First-principles data

MACE-MPA-0 (machine-learned potential) gives a neutral vacancy on the O sublattice (next to 3 Al and 1 Ga) in CuGaAl4O8 [F-43m] (28-atom supercell, referenced to the pure elements) a defect formation energy of 5.95 eV.

r2SCAN meta-GGA predicts that neutral Si on the Ir site in Hf2IrPtSi2 [Pmc2_1] (periodic cell with 24 atoms) has a largest shift of a host atom of 0.177 Å.

DFT-LDA predicts that ilmenite-type magnesium metagermanate [R-3] has a mean electronic relative permittivity of 3.556, a long-wavelength refractive index (mean over directions) of 1.886 and a birefringence (extraordinary less ordinary index) of -0.088. Experimentally, MgGeO3 (phase not stated) has a refractive index of 1.759 (at 589 nm, greatest principal value).

DFT (PBEsol) predicts that a neutral vacancy on the Ti sublattice in TiSb2 (titanium diantimonide) [I4/mcm] (periodic cell with 24 atoms) has a density of states within about 0.4 eV of the Fermi level of 0.499 states/eV per atom.